| Compound | Case | Functional | Remark | Vertical position of F above the clean surface's outermost atoms [Å] | d_min(F–Ir) [Å] | Nearest-neighbor F–F distance between this atom and the rest of the layer [Å] | Bader charge on F [e] |
|---|---|---|---|---|---|---|---|
| subsurface F interstitial at the Ir(211) stepped surface | the most weakly bound atom of an adsorbed layer of 5.5 F atoms/nm² (4 per cell), with the others left on the surface, most stable site up to 2.15 Å deep | rev-vdW-DF2 | a host atom moved far off its site; metastable, as a structure with a displaced host atom lies lower | -2.01 | 2.08 | 5.18 | -0.61 |